Computed values

Ca3Zn4 in #71 by r2SCAN -> K_0 37 GPa
Co2Ni6Pt in #12 by r2SCAN -> K_0 222 GPa
Ag2Cr2PdS6 in #12 by r2SCAN -> K_0 44 GPa
CaF2 in P42/mnm by r2SCAN -> K_0 71 GPa [measured: CaF2 (Fm-3m): bulk modulus 82.74 GPa]
AgGaInZr in #47 by r2SCAN -> K_0 104 GPa
AlCu2Hf2InRh2 in #115 by r2SCAN -> K_0 166 GPa
ordered Sb2Se1.5S1.5 in #26 by r2SCAN+rVV10 -> K_0 30 GPa
C30H28N2O14Zn3 in #2 by r2SCAN+rVV10 -> K_0 24 GPa
Au3Sb2F18 in P21/c by r2SCAN+rVV10 -> K_0 29 GPa
BaP2Rh5 in #71 by r2SCAN -> K_0 146 GPa
CaMg2Y2 in #63 by r2SCAN -> K_0 36 GPa
PtRuTiZn in #216 by r2SCAN -> K_0 221 GPa